## clean (110) surface of molybdenum, surface Mo atom (bonded to 10 Mo, and to C of the adsorbate; 0.1 Å above the adsorbate-free surface's top heavy atom) beside the adsorbed product of the step OMe* → H2C=O* + H* (earlier: OMe is adsorbed alone), at a coverage of 0.89/nm²
RPBE ΔSCF on r2SCAN+rVV10 geometries results
remark: the product may have lower forms
Mo 3d5/2 binding energy (referenced to the Fermi level, calibrated to one measured line): 227.76 eV
molybdenum 3d5/2 core-electron binding energy shift (ΔCEBE) from the same level in the substrate: -0.14 eV